Relaxed structures from a DFT study of an O vacancy near the interface of SiO2 on Si0.5Ge0.5(001) strained to Si

They can include metastable forms and reference structures, such as a clean host or a free molecule. Learned potentials proposed many of the starting structures, and made any amorphous part.

A periodic cell (Ge44H6O68Si89, charge +1, net moment 1 μB), relaxed in r2SCAN:
207
Lattice="10.8886 0 0 0 10.8886 0 0.5626 0.159 30.5215" pbc="T T T"
O 2.882 8.16 0.135
O 8.4 2.667 0.249
Si 4.417 4.132 0.647
Si 1.715 7.083 0.593
Si 3.954 9.32 0.629
Si 1.34 1.24 0.715
Si 9.153 9.098 0.748
Si 7.308 1.542 0.772
Si 9.473 3.78 0.833
Si 7.513 7.348 0.757
Si 2.818 5.392 1.872
Ge 5.636 8.228 1.943
Si 8.329 5.494 1.985
Ge 0.153 8.227 1.962
Si 2.831 10.878 2.006
Ge 5.738 2.787 2.058
Si 8.299 10.817 2.12
Ge 0.125 2.635 2.178
Ge 4.217 6.767 3.307
Ge 4.23 1.386 3.366
Si 1.546 4.087 3.397
Ge 9.721 6.791 3.425
Si 1.499 9.555 3.426
Si 7.035 4.163 3.468
Si 6.89 9.556 3.483
Ge 9.635 1.267 3.558
Si 2.882 8.177 4.739
Si 2.897 2.767 4.789
Ge 0.177 5.397 4.848
Ge 5.566 5.435 4.828
Si 8.313 8.192 4.79
Si 8.33 2.766 4.851
Ge 0.154 10.809 4.928
Ge 5.54 10.896 4.871
Ge 1.553 1.386 6.222
Ge 6.967 1.399 6.242
Si 4.199 4.089 6.234
Ge 1.57 6.82 6.209
Ge 6.977 6.828 6.218
Si 4.157 9.514 6.214
Si 9.667 4.071 6.254
Si 9.614 9.488 6.269
Si 2.867 5.426 7.636
Si 8.3 5.411 7.614
Ge 0.147 8.17 7.637
Ge 5.576 8.217 7.625
Si 2.84 10.856 7.623
Si 8.288 10.869 7.638
Ge 0.16 2.746 7.66
Ge 5.586 2.775 7.652
Ge 4.176 1.365 9.01
Si 1.541 4.088 9.049
Ge 4.197 6.819 9.049
Ge 9.641 6.772 9.027
Si 1.506 9.533 9.038
Si 6.941 9.555 9.046
Ge 9.63 1.356 9.056
Si 6.98 4.101 9.052
Si 2.879 2.752 10.439
Ge 11.021 5.386 10.448
Si 2.845 8.214 10.445
Si 8.288 8.177 10.388
Ge 5.54 10.895 10.442
Si 8.299 2.76 10.463
Ge 5.594 5.429 10.454
Ge 11.017 10.847 10.463
Ge 1.547 1.362 11.84
Si 4.209 4.093 11.85
Ge 1.522 6.788 11.837
Si 9.585 9.492 11.803
Ge 6.902 1.41 11.862
Si 9.65 4.071 11.88
Ge 6.988 6.822 11.858
Si 4.153 9.579 11.851
Si 2.886 5.419 13.244
Ge 10.938 8.127 13.198
Ge 5.563 8.247 13.194
Si 8.211 10.816 13.16
Ge 11.054 2.724 13.255
Ge 5.55 2.817 13.345
Si 8.32 5.424 13.275
Si 2.842 10.895 13.314
Ge 9.584 1.256 14.504
Si 1.576 4.07 14.64
Ge 4.225 6.866 14.619
Si 1.422 9.458 14.551
Si 6.905 9.544 14.648
Si 7.002 4.154 14.733
Ge 9.621 6.784 14.745
Ge 4.149 1.434 14.783
Si 10.9 10.725 15.871
Si 8.368 2.68 15.966
Si 2.751 8.179 15.972
Ge 11.105 5.379 16.063
Ge 5.757 5.692 16.1
Si 8.252 8.244 16.074
Ge 5.628 10.948 16.106
Si 2.998 2.997 16.219
O 1.043 0.89 16.59
Si 3.946 9.707 17.246
Si 10.063 3.625 17.265
Si 7.304 1.189 17.405
Si 4.187 4.603 17.374
Si 1.771 6.57 17.392
Si 9.405 9.755 17.389
Si 0.785 2.005 17.736
O 2.282 2.648 17.717
Ge 6.897 7.162 17.729
O 3.02 5.641 17.923
O 8.374 10.934 17.928
H 3.079 10.629 18.033
H 9.624 4.058 18.606
O 6.766 2.019 18.712
O 4.963 4 18.682
O 0.992 7.126 18.721
Si 5.324 8.636 18.696
O 9.943 8.96 18.737
O 0.354 1.191 19.074
Si 6.281 3.404 19.394
O 7.495 4.491 19.454
Si 10.56 7.653 19.479
O 9.447 6.466 19.632
Si 7.856 6.07 19.686
O 5.947 9.784 19.72
O 4.454 7.64 19.797
Si 10.952 1.166 20.653
O 5.847 3.06 20.901
O 9.36 1.063 21.001
O 11.078 8.102 20.952
O 7.342 6.384 21.248
Si 5.719 10.36 21.207
O 4.723 0.716 21.343
O 0.676 2.521 21.26
Si 4.154 7.922 21.3
O 0.758 10.713 21.271
O 3.282 2.859 21.582
Si 4.763 2.285 21.793
Si 11.001 9.38 21.937
O 7.109 10.713 21.883
O 3 7.148 21.98
O 4.913 9.106 22.007
O 1.631 4.839 22.061
Si 8.653 0.175 22.166
Si 1.811 3.208 22.164
O 9.439 9.655 22.267
Si 7.884 5.78 22.71
Si 2.369 5.955 22.938
O 7.037 4.458 23.144
O 5.277 2.462 23.317
O 0.917 9.062 23.294
O 8.749 0.97 23.552
O 3.675 5.313 23.623
O 1.591 2.658 23.658
O 7.721 6.907 23.902
O 1.437 6.63 24.042
Si 6.275 3.44 24.153
H 2.029 3.074 24.409
Si 0.726 8.014 24.515
O 10.066 7.703 24.743
Si 8.16 1.176 25.04
O 7.269 2.524 25.025
O 5.421 4.315 25.209
Si 4.026 5.104 25.199
Si 8.629 7.192 25.24
O 7.264 10.763 25.433
O 2.8 4.205 25.778
O 1.389 8.588 25.843
O 4.127 6.55 25.882
O 9.417 1.401 26.024
O 8.778 5.783 26.034
O 8.013 8.342 26.197
O 5.494 8.818 26.226
H 2.863 10.573 26.37
Si 6.939 9.536 26.452
O 0.83 2.686 26.653
Si 4.615 7.659 26.964
Si 2.194 9.42 26.982
Si 2.102 3.57 27.109
Si 10.234 2.219 27.154
O 9.42 3.586 27.488
Si 9.034 5.165 27.516
O 3.311 8.389 27.585
O 3.201 2.629 27.815
O 5.346 4.179 27.935
O 6.968 10.171 27.942
O 1.697 4.787 28.076
O 5.499 6.855 28.062
O 1.153 9.941 28.1
O 10.253 6.022 28.182
O 5.45 1.466 28.251
O 10.43 1.182 28.384
O 7.674 5.339 28.361
Si 4.637 2.835 28.528
Si 6.091 5.454 28.634
Si 6.204 0.237 29.01
Si 0.645 5.528 29.058
Si 11.064 10.754 29.105
O 9.934 9.744 29.687
O 1.452 6.725 29.779
H 7.771 7.291 29.846
O 5.125 10.222 29.814
O 7.29 0.914 29.984
O 4.464 3.133 30.109
O 10.959 4.455 30.108
H 2.456 2.279 30.207
O 5.809 5.377 30.232
O 0.974 0.314 30.427

A periodic cell (Ge44H6O68Si89, charge +2, net moment 2 μB), relaxed in r2SCAN:
207
Lattice="10.8886 0 0 0 10.8886 0 0.5626 0.159 30.5215" pbc="T T T"
O 2.872 8.167 0.128
O 8.393 2.673 0.246
Si 4.412 4.131 0.632
Si 1.705 7.087 0.574
Si 3.951 9.323 0.612
Si 1.333 1.238 0.694
Si 7.506 7.349 0.744
Si 9.148 9.099 0.727
Si 7.306 1.544 0.76
Si 9.47 3.787 0.817
Si 2.816 5.398 1.863
Ge 5.631 8.23 1.934
Si 8.324 5.498 1.98
Ge 0.144 8.23 1.954
Si 2.829 10.884 1.994
Ge 5.73 2.787 2.051
Si 8.303 10.82 2.112
Ge 0.129 2.642 2.162
Ge 4.213 6.773 3.293
Ge 4.225 1.389 3.356
Si 1.542 4.093 3.383
Ge 9.717 6.796 3.415
Si 1.496 9.559 3.407
Ge 9.637 1.278 3.54
Si 7.028 4.164 3.452
Si 6.887 9.559 3.468
Si 2.878 8.182 4.739
Si 2.891 2.772 4.787
Si 8.326 2.771 4.85
Ge 0.176 5.403 4.844
Ge 5.565 5.443 4.824
Si 8.309 8.197 4.79
Ge 0.154 10.814 4.922
Ge 5.539 10.901 4.865
Ge 1.548 1.39 6.214
Ge 6.963 1.402 6.235
Si 4.197 4.097 6.221
Si 9.665 4.079 6.244
Ge 1.565 6.825 6.202
Ge 6.973 6.833 6.212
Si 4.156 9.522 6.205
Si 9.611 9.497 6.258
Si 2.867 5.433 7.64
Si 8.3 5.419 7.618
Ge 0.145 8.177 7.64
Ge 5.57 8.223 7.629
Si 2.841 10.863 7.627
Si 8.287 10.877 7.643
Ge 0.155 2.751 7.662
Ge 5.581 2.782 7.653
Ge 4.172 1.376 9.009
Si 1.538 4.095 9.044
Si 6.976 4.11 9.047
Ge 4.193 6.828 9.048
Ge 9.638 6.783 9.027
Si 1.504 9.54 9.035
Si 6.937 9.561 9.042
Ge 9.626 1.365 9.056
Si 2.874 2.76 10.45
Si 8.284 8.185 10.398
Ge 5.539 10.904 10.448
Si 8.292 2.769 10.471
Ge 5.593 5.44 10.462
Ge 11.021 5.396 10.454
Si 2.84 8.22 10.455
Ge 11.017 10.857 10.47
Ge 1.543 1.371 11.847
Ge 1.519 6.796 11.844
Si 9.585 9.502 11.805
Ge 6.896 1.421 11.865
Si 4.205 4.104 11.851
Si 9.645 4.082 11.879
Ge 6.984 6.833 11.865
Si 4.15 9.589 11.853
Ge 10.937 8.138 13.211
Ge 5.558 8.258 13.207
Si 8.21 10.826 13.165
Ge 11.045 2.733 13.266
Si 2.885 5.428 13.257
Si 8.319 5.433 13.284
Si 2.842 10.905 13.325
Ge 5.544 2.827 13.353
Ge 9.575 1.266 14.512
Si 1.567 4.081 14.646
Ge 4.219 6.878 14.629
Si 1.427 9.466 14.56
Si 7 4.161 14.736
Si 6.903 9.561 14.653
Ge 4.148 1.441 14.789
Ge 9.616 6.795 14.753
Si 10.897 10.734 15.876
Si 8.361 2.69 15.981
Si 2.765 8.203 15.99
Ge 11.106 5.397 16.074
Ge 5.754 5.696 16.1
Si 8.244 8.256 16.079
Ge 5.626 10.96 16.115
Si 2.988 3 16.224
O 1.028 0.914 16.585
Si 10.062 3.639 17.269
Si 3.969 9.719 17.269
Si 7.295 1.199 17.426
Si 4.178 4.608 17.37
Si 1.778 6.591 17.4
Si 9.401 9.766 17.395
Si 0.778 2.013 17.75
O 2.276 2.655 17.721
Ge 6.852 7.201 17.714
O 3.012 5.64 17.913
O 8.378 10.95 17.926
H 3.073 10.667 17.987
H 9.614 4.074 18.606
O 6.77 2.028 18.738
O 4.96 3.991 18.663
O 0.997 7.143 18.726
O 9.939 8.966 18.735
Si 5.279 8.626 18.779
O 11.228 1.194 19.078
Si 6.263 3.41 19.404
O 7.481 4.501 19.471
Si 10.566 7.669 19.481
Si 7.876 6.071 19.6
O 9.456 6.464 19.612
O 5.981 9.802 19.713
O 4.445 7.654 19.824
Si 10.928 1.161 20.659
O 5.821 3.127 20.922
O 9.332 1.036 20.988
O 11.034 8.097 20.969
Si 3.679 8.31 21.119
Si 5.689 10.307 21.231
O 4.764 0.74 21.302
O 0.641 2.52 21.27
O 7.451 6.38 21.254
O 0.738 10.717 21.283
O 3.258 2.835 21.601
Si 4.748 2.279 21.776
O 3.003 7.105 21.928
O 7.09 10.666 21.921
O 4.862 9.098 21.972
Si 11.003 9.381 21.952
O 1.611 4.817 22.096
Si 8.627 0.153 22.162
Si 1.786 3.193 22.178
O 9.444 9.653 22.313
Si 7.409 5.918 22.749
Si 2.416 5.969 22.884
O 7.056 4.452 23.164
O 5.276 2.459 23.312
O 0.925 9.045 23.304
O 8.736 0.994 23.53
O 3.706 5.284 23.598
O 1.561 2.619 23.666
O 7.744 6.931 23.9
O 1.505 6.606 24.056
Si 6.242 3.395 24.188
H 1.998 3.045 24.411
Si 0.767 7.972 24.502
O 10.095 7.617 24.699
Si 8.176 1.17 25.024
O 7.28 2.527 25.036
O 5.432 4.334 25.207
Si 4.012 5.107 25.174
Si 8.677 7.194 25.275
O 7.275 10.765 25.427
O 2.809 4.2 25.777
O 4.137 6.548 25.866
O 1.346 8.553 25.87
O 9.43 1.394 26.009
O 8.739 5.767 26.027
O 8.057 8.361 26.186
O 5.529 8.796 26.211
H 2.839 10.552 26.315
Si 6.954 9.541 26.444
O 0.831 2.69 26.653
Si 4.625 7.654 26.946
Si 2.189 9.408 26.961
Si 10.24 2.21 27.142
Si 2.109 3.569 27.102
O 9.41 3.571 27.478
Si 9.027 5.145 27.512
O 3.328 8.398 27.563
O 3.202 2.621 27.81
O 5.353 4.17 27.93
O 6.978 10.167 27.937
O 1.709 4.783 28.078
O 10.256 6.013 28.145
O 5.503 6.849 28.052
O 1.177 9.944 28.105
O 5.456 1.463 28.245
O 10.432 1.176 28.376
O 7.677 5.331 28.368
Si 4.637 2.829 28.52
Si 6.09 5.449 28.626
Si 6.208 0.234 28.999
Si 0.644 5.53 29.035
Si 11.069 10.748 29.093
O 9.936 9.732 29.669
O 1.44 6.733 29.763
H 7.765 7.286 29.834
O 5.128 10.219 29.803
O 7.292 0.908 29.98
O 4.457 3.13 30.103
O 10.944 4.469 30.092
H 2.444 2.266 30.174
O 5.805 5.377 30.225
O 0.954 0.308 30.435

A periodic cell (Ge44H6O68Si89, charge +2), relaxed in r2SCAN:
207
Lattice="10.8886 0 0 0 10.8886 0 0.5626 0.159 30.5215" pbc="T T T"
O 2.875 8.167 0.139
O 8.397 2.67 0.253
Si 4.413 4.135 0.628
Si 1.71 7.085 0.579
Si 3.954 9.325 0.615
Si 1.333 1.233 0.694
Si 7.507 7.345 0.745
Si 9.146 9.098 0.729
Si 7.306 1.541 0.758
Si 9.475 3.783 0.822
Si 2.82 5.397 1.87
Ge 5.634 8.228 1.937
Ge 5.729 2.786 2.049
Si 8.326 5.495 1.983
Ge 0.144 8.229 1.956
Si 2.83 10.882 1.999
Si 8.302 10.818 2.117
Ge 0.132 2.635 2.167
Ge 4.217 6.771 3.297
Ge 4.228 1.388 3.357
Si 1.545 4.089 3.386
Ge 9.719 6.793 3.417
Si 1.497 9.555 3.409
Ge 9.639 1.273 3.544
Si 7.029 4.159 3.452
Si 6.889 9.555 3.471
Si 2.88 8.178 4.742
Si 2.894 2.767 4.791
Ge 0.177 5.398 4.846
Ge 5.567 5.439 4.826
Si 8.311 8.192 4.793
Si 8.327 2.767 4.852
Ge 0.155 10.808 4.926
Ge 5.54 10.898 4.868
Ge 1.55 1.384 6.216
Ge 6.965 1.396 6.237
Si 4.199 4.093 6.224
Si 9.667 4.074 6.246
Ge 1.567 6.819 6.204
Ge 6.976 6.827 6.215
Si 4.158 9.517 6.207
Si 9.613 9.491 6.262
Si 2.869 5.427 7.643
Si 8.302 5.413 7.622
Ge 0.147 8.17 7.642
Ge 5.572 8.217 7.631
Si 2.842 10.857 7.63
Si 8.288 10.871 7.646
Ge 0.157 2.744 7.664
Ge 5.584 2.776 7.655
Ge 4.175 1.37 9.01
Si 1.54 4.088 9.046
Ge 9.64 6.776 9.029
Si 1.505 9.533 9.037
Si 6.939 9.555 9.044
Ge 9.628 1.359 9.059
Si 6.979 4.102 9.05
Ge 4.195 6.821 9.05
Si 8.285 8.177 10.398
Ge 5.541 10.898 10.45
Si 2.877 2.753 10.45
Si 8.296 2.761 10.475
Ge 5.595 5.431 10.464
Ge 11.023 5.388 10.455
Si 2.842 8.214 10.457
Ge 11.018 10.849 10.471
Ge 1.545 1.363 11.846
Ge 1.521 6.788 11.844
Si 9.585 9.494 11.807
Ge 6.899 1.413 11.869
Si 4.208 4.095 11.854
Si 9.649 4.075 11.883
Ge 6.987 6.823 11.866
Si 4.151 9.583 11.854
Ge 10.937 8.126 13.208
Ge 5.56 8.249 13.205
Si 8.21 10.816 13.169
Ge 11.051 2.725 13.265
Si 2.888 5.42 13.257
Si 8.32 5.426 13.287
Si 2.842 10.897 13.325
Ge 5.548 2.819 13.356
Ge 9.58 1.26 14.511
Si 1.574 4.072 14.647
Ge 4.221 6.871 14.629
Si 1.422 9.459 14.556
Si 6.999 4.158 14.742
Si 6.902 9.547 14.655
Ge 4.146 1.436 14.79
Ge 9.619 6.787 14.756
Si 10.899 10.728 15.877
Si 8.367 2.684 15.975
Si 2.749 8.183 15.983
Ge 11.104 5.379 16.072
Ge 5.756 5.698 16.109
Si 8.248 8.247 16.083
Ge 5.626 10.951 16.114
Si 2.995 2.999 16.23
O 1.042 0.901 16.579
Si 10.063 3.626 17.275
Si 3.947 9.71 17.254
Si 7.301 1.192 17.415
Si 4.186 4.606 17.384
Si 1.769 6.574 17.402
Si 9.406 9.758 17.399
Si 0.784 2.001 17.742
O 2.28 2.647 17.723
Ge 6.896 7.164 17.735
O 3.018 5.643 17.925
O 8.372 10.937 17.927
H 3.077 10.635 18.034
H 9.621 4.065 18.613
O 6.762 2.022 18.715
O 4.964 4.002 18.685
O 0.989 7.129 18.724
Si 5.324 8.636 18.708
O 9.943 8.961 18.739
O 11.237 1.174 19.067
Si 6.279 3.404 19.405
O 7.494 4.49 19.455
Si 10.558 7.655 19.489
O 9.443 6.468 19.627
Si 7.857 6.067 19.696
O 5.951 9.786 19.722
O 4.45 7.642 19.797
Si 10.953 1.162 20.651
O 5.843 3.057 20.907
O 9.361 1.06 20.998
O 11.076 8.104 20.958
O 0.679 2.524 21.237
O 7.338 6.391 21.248
Si 5.722 10.358 21.213
O 4.722 0.711 21.344
Si 4.166 7.912 21.309
O 0.761 10.713 21.274
O 3.279 2.853 21.586
Si 4.758 2.279 21.799
Si 11.003 9.382 21.945
O 7.112 10.715 21.885
O 2.999 7.147 21.978
O 4.924 9.1 22.011
O 1.632 4.838 22.053
Si 8.656 0.178 22.169
Si 1.805 3.207 22.156
O 9.443 9.659 22.276
Si 7.88 5.778 22.717
Si 2.369 5.952 22.934
O 7.012 4.466 23.144
O 5.274 2.454 23.323
O 0.921 9.06 23.3
O 8.751 0.978 23.551
O 1.568 2.652 23.646
O 3.677 5.311 23.618
O 7.709 6.911 23.907
O 1.439 6.625 24.042
Si 6.266 3.437 24.158
H 2.007 3.062 24.399
Si 0.725 8.006 24.515
O 10.065 7.697 24.74
Si 8.159 1.18 25.037
O 7.271 2.529 25.028
O 5.412 4.307 25.217
Si 4.021 5.104 25.193
Si 8.628 7.192 25.238
O 7.262 10.766 25.428
O 2.791 4.21 25.772
O 4.125 6.548 25.882
O 1.381 8.573 25.853
O 9.411 1.397 26.03
O 8.772 5.783 26.035
O 8.017 8.344 26.199
O 5.495 8.818 26.219
Si 6.94 9.536 26.441
H 2.854 10.569 26.356
O 0.826 2.684 26.649
Si 4.616 7.66 26.956
Si 2.194 9.416 26.975
Si 10.232 2.219 27.15
Si 2.099 3.569 27.098
O 9.422 3.586 27.495
Si 9.031 5.164 27.512
O 3.316 8.393 27.585
O 3.199 2.628 27.806
O 5.346 4.182 27.936
O 6.968 10.17 27.936
O 1.698 4.78 28.077
O 5.5 6.86 28.061
O 1.161 9.941 28.105
O 10.249 6.023 28.182
O 5.452 1.472 28.253
O 10.432 1.187 28.389
O 7.676 5.338 28.368
Si 4.632 2.839 28.517
Si 6.092 5.459 28.625
Si 6.205 0.238 28.996
Si 0.644 5.528 29.044
Si 11.062 10.752 29.094
O 9.928 9.739 29.676
O 1.452 6.726 29.771
H 7.767 7.281 29.836
O 5.126 10.226 29.81
O 7.291 0.907 29.981
O 4.448 3.138 30.103
O 10.964 4.463 30.111
H 2.446 2.262 30.177
O 5.808 5.381 30.228
O 0.955 0.301 30.438

A periodic cell (Ge44H6O68Si89), relaxed in r2SCAN:
207
Lattice="10.8886 0 0 0 10.8886 0 0.5626 0.159 30.5215" pbc="T T T"
O 2.922 8.12 0.166
O 8.408 2.63 0.272
Si 4.444 4.023 0.645
Si 1.774 7.027 0.622
Si 4.007 9.271 0.643
Si 1.353 1.173 0.693
Si 7.344 1.47 0.776
Si 7.522 7.295 0.777
Si 9.198 9.009 0.757
Si 9.467 3.724 0.918
Si 2.848 5.316 1.871
Si 8.309 5.447 2.024
Ge 0.18 8.152 1.983
Ge 5.652 8.174 1.976
Si 2.858 10.846 1.996
Ge 5.751 2.7 2.07
Si 8.331 10.751 2.116
Ge 0.122 2.536 2.201
Ge 4.206 6.721 3.318
Ge 4.219 1.351 3.384
Si 1.532 4.038 3.386
Ge 9.706 6.757 3.445
Si 1.499 9.531 3.417
Si 7.001 4.121 3.482
Si 6.893 9.529 3.488
Ge 9.613 1.213 3.59
Si 2.862 8.15 4.735
Si 2.878 2.744 4.793
Ge 0.162 5.356 4.845
Ge 5.539 5.401 4.844
Si 8.301 8.173 4.801
Si 8.305 2.737 4.859
Ge 0.146 10.768 4.94
Ge 5.53 10.866 4.875
Ge 1.516 1.382 6.219
Ge 6.924 1.393 6.25
Si 4.153 4.08 6.247
Ge 1.527 6.811 6.203
Ge 6.939 6.823 6.213
Si 4.123 9.502 6.207
Si 9.63 4.061 6.253
Si 9.582 9.477 6.282
Si 2.818 5.431 7.638
Si 8.257 5.414 7.603
Ge 5.534 8.217 7.618
Ge 10.992 8.158 7.643
Si 2.8 10.856 7.61
Si 8.246 10.872 7.64
Ge 11.007 2.745 7.656
Ge 5.537 2.771 7.658
Ge 4.105 1.379 9.008
Si 1.472 4.11 9.046
Si 6.919 4.128 9.039
Ge 4.135 6.845 9.039
Ge 9.568 6.788 9.028
Si 1.45 9.551 9.023
Si 6.875 9.576 9.038
Ge 9.569 1.38 9.051
Si 2.806 2.779 10.433
Si 8.233 2.799 10.447
Ge 10.943 5.411 10.445
Ge 5.528 5.464 10.438
Si 2.783 8.247 10.433
Si 8.21 8.205 10.383
Ge 5.466 10.916 10.435
Ge 10.957 10.872 10.443
Ge 1.457 1.403 11.832
Ge 6.808 1.474 11.825
Si 4.121 4.152 11.824
Ge 1.432 6.843 11.81
Si 9.502 9.545 11.776
Si 9.556 4.119 11.881
Ge 6.886 6.876 11.857
Si 4.065 9.622 11.854
Si 8.114 10.885 13.107
Ge 10.955 2.765 13.243
Si 2.782 5.476 13.212
Ge 10.857 8.194 13.169
Ge 5.452 8.29 13.213
Ge 5.464 2.891 13.308
Si 8.218 5.488 13.268
Si 2.751 10.953 13.313
Ge 9.447 1.329 14.48
Si 1.305 9.533 14.547
Si 1.473 4.131 14.608
Ge 4.064 6.922 14.623
Si 6.814 9.642 14.599
Ge 4.055 1.537 14.748
Si 6.874 4.239 14.722
Ge 9.529 6.87 14.707
Si 10.777 10.827 15.849
Si 8.248 2.775 15.944
Ge 10.995 5.444 16.009
Si 2.597 8.251 15.991
Si 8.179 8.367 16.005
Ge 5.533 0.166 16.05
Ge 5.598 5.762 16.089
Si 2.901 3.1 16.202
O 0.887 1.063 16.501
Si 3.795 9.866 17.145
Si 9.926 3.74 17.257
Si 7.166 1.318 17.401
Si 4.031 4.709 17.424
Si 1.571 6.644 17.422
Si 9.284 9.886 17.378
Ge 6.729 7.337 17.546
Si 0.664 2.118 17.713
O 2.166 2.746 17.683
H 2.911 10.834 17.847
O 8.265 0.193 17.894
O 2.834 5.727 17.941
H 9.432 4.249 18.556
Si 5.188 8.848 18.581
O 6.638 2.193 18.68
O 0.632 7.085 18.686
O 9.792 9.099 18.727
O 4.762 4.092 18.751
O 11.184 1.251 19.029
Si 6.111 3.525 19.447
O 7.259 4.685 19.49
Si 10.307 7.772 19.514
O 5.948 10.015 19.482
Si 7.478 6.306 19.573
O 4.421 7.889 19.671
O 9.046 6.756 19.785
Si 11.04 1.329 20.634
O 6.502 6.798 20.829
O 10.969 8.247 20.915
O 5.736 3.104 20.952
O 9.482 1.372 21.084
O 0.875 2.694 21.071
Si 5.097 7.606 21.115
Si 5.831 10.404 21.059
O 4.723 0.655 21.344
O 0.78 10.848 21.26
O 7.205 0.157 21.558
O 2.013 4.998 21.802
O 5.465 9.02 21.833
Si 4.811 2.178 21.902
Si 10.969 9.526 21.905
O 3.313 2.715 21.956
O 3.959 6.875 21.962
Si 8.673 0.415 22.111
Si 1.867 3.397 22.127
O 9.422 9.876 22.224
Si 2.861 6.005 22.746
Si 8.168 5.408 22.994
O 0.823 9.177 23.285
O 5.492 2.223 23.371
O 8.635 1.106 23.56
O 1.211 3.13 23.579
O 7.16 4.29 23.644
O 3.757 5.053 23.691
O 1.887 6.868 23.697
O 8.03 6.709 24.04
Si 6.277 3.179 24.414
H 1.65 3.455 24.372
Si 0.977 8.011 24.39
O 10.435 7.423 24.849
Si 8.218 1.05 25.112
Si 4.017 4.933 25.264
Si 8.945 7.032 25.338
O 7.189 2.262 25.381
O 5.242 3.914 25.407
O 7.506 10.516 25.434
O 1.687 8.618 25.695
O 2.667 4.266 25.875
O 4.299 6.383 25.896
O 9.537 1.298 26.013
O 8.991 5.605 26.125
O 5.757 8.588 26.233
O 8.336 8.196 26.306
Si 7.18 9.333 26.489
H 3.062 10.567 26.529
O 0.914 2.547 26.732
Si 4.787 7.501 26.957
Si 2.382 9.342 26.963
Si 10.317 2.07 27.193
Si 2.162 3.46 27.183
O 3.494 8.287 27.543
O 9.517 3.421 27.614
Si 9.173 5.011 27.61
O 3.357 2.537 27.737
O 5.551 4.034 28
O 7.101 10.037 27.96
O 5.615 6.713 28.112
O 1.257 9.75 28.07
O 10.392 5.884 28.246
O 5.54 1.329 28.258
O 1.798 4.552 28.304
O 10.503 0.99 28.386
Si 4.758 2.717 28.518
O 7.823 5.245 28.461
Si 6.232 5.333 28.695
Si 6.311 10.998 29.003
Si 11.178 10.573 29.08
Si 0.749 5.419 29.164
O 10.04 9.588 29.692
O 1.552 6.667 29.793
O 5.226 10.11 29.823
H 7.759 7.258 29.868
O 7.374 0.819 29.985
O 4.5 3.028 30.095
H 2.416 2.265 30.199
O 11.012 4.455 30.279
O 5.892 5.264 30.285
O 1.101 0.17 30.389
